Computed values

interstitial hydrogen near the interface between amorphous Al₂O₃ and the underlying amorphous InGaZn₄O₇, z = 1.7 Å into a-InGaZn₄O₇ (z = 0 at interface 2), nearest bonded atoms 1 O at q = +1 and 2 Zn at q = -1 by HISS (remark: one site in one model; shallow levels aren't counted; its depth differs with its charge) → stable charge across the gap of amorphous InGaZn4O7 1 e